Calculated properties

HSEsol predicts that hexagonal Si2CGe (No. 187) has a calculated band gap of 0.00 eV.